We ran r²SCAN on Re dissolved in cubic WN (Pm-3m, cubic) (chemical potentials bounded by the elemental phases or spontaneous vacancy formation, competing compounds not considered) (remark: not checked against measurements) and found that its equilibrium activation energy of diffusion as an interstitial, from its most stable site (W-rich) is 5.96 eV and its equilibrium activation energy of diffusion as an interstitial, from its most stable site (N-rich) is 6.92 eV.
We ran PBEsol on r²SCAN geometries on V dissolved in tetragonal Ta4N5 (I4/m, tetragonal) (chemical potentials bounded by the elemental phases or spontaneous vacancy formation, competing compounds not considered) (remark: not checked against measurements) and found that its equilibrium activation energy of diffusion as an interstitial, from its most stable site (Ta-rich) is 5.18 eV and its equilibrium activation energy of diffusion as an interstitial, from its most stable site (N-rich) is 7.64 eV.